{"formula": "SrMgBiI", "sg": "R-3m", "case": "sheet, 1 layer", "xc": "HISS", "E_vac − E_VBM [eV]": 5.51}
{"formula": "L12 Pt3Ag", "sg": "Pm-3m", "case": "Pb substituting for Ag, 25% Pb", "xc": "LDA+SOC", "DOS within ~0.4 eV of E_F [states/eV per atom]": 0.930}
{"formula": "SrNiF4 (010)", "sg": "Cmc2_1, no. 36", "case": "14.3 Å film", "xc": "DFT-LDA", "remark": "not the ground state", "electron affinity [eV]": 4.99}
{"formula": "Nb5TiC6", "sg": "C2/m", "case": "(010) surface, 9.4 Å film", "xc": "HSE", "DOS within ~0.2 eV of E_F [states/eV per atom]": 0.294}
{"formula": "ordered Ba2AsCl0.5I0.5", "sg": "P2/m, no. 10", "case": "Br at the Cl position, 1 in 4", "xc": "PET-OMat-S (machine-learned potential)", "ΔE_sub [eV]": 0.35}
{"formula": "Ba2NH", "sg": "P-3m1", "case": "(11-20) surface, 7.7 Å film", "xc": "SCAN", "electron affinity [eV]": 0.91}
{"formula": "K4AgCl5 (110)", "sg": "I4, no. 79", "case": "13.5 Å film", "xc": "PBEsol+D3(BJ)", "electron affinity [eV]": 1.42}
{"formula": "Zr3C2N", "case": "film with its surfaces parallel to the (10-10) planes, about 8 Å thick ({211} on the underlying cubic axes)", "xc": "TM", "calculated bandgap energy [eV]": 0.00}
{"formula": "Nb4V2C3", "case": "film with its surfaces parallel to the (10-10) planes, about 9 Å thick ({11-20} on the underlying hexagonal axes), with W for the outermost Nb", "xc": "HSE", "remark": "doubtful", "WF [eV]": 3.73}
{"formula": "BaIrNiZn", "sg": "R3m, no. 160", "case": "Ga at the Zn position, 1 in 8", "xc": "DFT-LDA", "DOS within ~0.4 eV of E_F [states/eV per atom]": 0.730}
{"formula": "Hf4AuZnC2", "sg": "P-6m2, no. 187", "xc": "HSE", "DOS within ~0.4 eV of E_F [states/eV per atom]": 0.441}
{"formula": "Mn2Ga5 (100)", "sg": "P4/mbm, no. 127", "case": "4.3 Å film", "xc": "r²SCAN", "remark": "doubtful: it includes the strain energy of another functional's geometry", "surface formation energy [J/m²]": 1.27}
{"formula": "InGaS2Se (010)", "sg": "Cm, no. 8", "case": "3.8 Å film", "xc": "DFT-LDA", "E_vac − E_VBM [eV]": 6.02}
{"formula": "Ba3Sc2BiO9", "sg": "P-3m1", "case": "Sr substituting for Ba (site 2 of 2), 1 in 6", "xc": "GGA-PBEsol", "DOS within ~0.4 eV of E_F [states/eV per atom]": 0.629}
{"formula": "CoNiCu3Al5", "sg": "P4mm", "case": "(110) surface, 8.2 Å film", "xc": "r²SCAN", "magnetization M [μB per atom]": 0.07}
{"formula": "Hf4NbC2N3", "sg": "Cm, no. 8", "xc": "HSE12s", "DOS within ~0.2 eV of E_F [states/eV per atom]": 0.236}
{"formula": "LiF2H (10-10)", "sg": "R-3m, no. 166", "case": "4.3 Å film", "xc": "PBEsol+D3(BJ)", "E_vac − E_VBM [eV]": 6.94}
{"formula": "V3Ru5 (100)", "sg": "Pbam, no. 55", "case": "13.0 Å film", "xc": "DFT-LDA", "remark": "doubtful: it includes the strain energy of another functional's geometry", "surface formation energy [J/m²]": 3.43}
{"formula": "Ta2WCu (110)", "sg": "P4/mmm, no. 123", "case": "9.2 Å film", "xc": "HSE03", "remark": "doubtful: it includes the strain energy of another functional's geometry", "surface formation energy [J/m²]": 2.61}
{"formula": "Ti2GaC MAX phase", "sg": "P63/mmc", "case": "Mo substituting for Ti, 1 in 16", "xc": "r2SCAN+SOC", "ΔE_sub [eV]": 0.84}
{"formula": "Nb3Au2", "sg": "I4/mmm", "case": "Li substituting for Au, 1 in 10", "xc": "r2SCAN+D3(BJ)-ATM+SOC", "ΔE_sub [eV]": 0.53}
{"formula": "ScNiCu (100)", "sg": "Cmcm, no. 63", "case": "3.9 Å film", "xc": "HSE", "WF [eV]": 3.84}
{"formula": "YSc2In3N6", "sg": "Pmm2", "case": "Zn substituting for In (site 1 of 3), 1 in 6", "xc": "MACE-MPA-0 (machine-learned potential)", "ΔE_sub [eV]": 0.33}
{"formula": "Zr5Sb3S", "sg": "P6_3/mcm, no. 193", "case": "Mo at the Sb position, 1 in 12", "xc": "r²SCAN", "DOS within ~0.4 eV of E_F [states/eV per atom]": 0.565}